Calculated properties

Ca2AgSn [P4/mmm] by r2SCAN+SOC (remark: doubtful) => average electron speed at the Fermi level 7.215 10⁵ m/s
YAu2Al [Fm-3m] by MS-PBEl (remark: doubtful) => average electron speed at the Fermi level 8.265 10⁵ m/s
Pt2CdAl [P4/mmm] by HSE06 (remark: doubtful) => average electron speed at the Fermi level 9.544 10⁵ m/s
InSn3 [I4/mmm] by r2SCAN => average electron speed at the Fermi level 12.82 10⁵ m/s, unscreened plasma energy averaged over polarisation directions 9.881 eV, ħω_p,ab 9.549 eV, Drude ħω_p (c-axis component) 10.51 eV, ρ × λ (directional average) 7.477 10⁻¹⁶ Ω m², product of resistivity and electron mean free path in the ab plane 8.025 10⁻¹⁶ Ω m²
ScInGaAl [Pmmm] by WC (remark: doubtful) => average electron speed at the Fermi level 5.903 10⁵ m/s
FePdPt2 [P4/mmm], uniaxial strain ε = +0.75% along [110] by r2SCAN (remark: doubtful) => average electron speed at the Fermi level 3.930 10⁵ m/s, degree of spin polarisation around E_F -43.56 %
Pt3Rh [Pm-3m], at p = 2 GPa by PBEsol (remark: doubtful) => average electron speed at the Fermi level 3.236 10⁵ m/s
LiCu3 [Pm-3m], +1.2% [110]/[001] shear strain by vdW-DF2 (remark: doubtful) => average electron speed at the Fermi level 7.896 10⁵ m/s
CeAu2Al [Fm-3m] by WC (remark: doubtful) => average electron speed at the Fermi level 2.741 10⁵ m/s
Ni2CuGa [P4/mmm] by WC (remark: doubtful) => average electron speed at the Fermi level 3.838 10⁵ m/s
La2YGa [P4/mmm], lattice parameters set to La2YSn values by SCAN+rVV10 => average electron speed at the Fermi level 3.051 10⁵ m/s
GaAg3 [Pm-3m] by LDA (remark: doubtful) => average electron speed at the Fermi level 11.12 10⁵ m/s
ZrTiPdIn [P4mm] by HSEsol (remark: doubtful) => average electron speed at the Fermi level 3.674 10⁵ m/s
Au3Al [R-3m] by HSE06 (remark: doubtful) => average electron speed at the Fermi level 8.124 10⁵ m/s
L10 NiFe, uniaxial strain ε = +1.5% along [100] by LDA (remark: doubtful) => average electron speed at the Fermi level 3.653 10⁵ m/s
LaCuTe [P-6m2] by AM05+SOC (remark: doubtful) => average electron speed at the Fermi level 3.377 10⁵ m/s
Mg3Ca [Pm-3m], lattice parameters set to Mg3Y values by WC (remark: doubtful) => average electron speed at the Fermi level 7.051 10⁵ m/s
L12-ordered Pt3Cu by PBEsol (remark: doubtful) => average electron speed at the Fermi level 4.141 10⁵ m/s
RhPtZnCd [Pmmm] by r2SCAN (remark: doubtful) => average electron speed at the Fermi level 6.844 10⁵ m/s
Zr3Te [Pm-3m] by LDA (remark: doubtful) => average electron speed at the Fermi level 3.668 10⁵ m/s
LaSc3 [Cmmm] by HSE06 (remark: doubtful) => average electron speed at the Fermi level 2.131 10⁵ m/s
InBi [P4/nmm], +0.8% biaxial strain in the (001) plane by WC => average electron speed at the Fermi level 6.672 10⁵ m/s
Ni2AuIn [P4/mmm], lattice parameters set to Pd2AuIn values by PBEsol (remark: doubtful) => average electron speed at the Fermi level 2.531 10⁵ m/s
SrScAg2 [P4/mmm] by HSEsol => average electron speed at the Fermi level 4.914 10⁵ m/s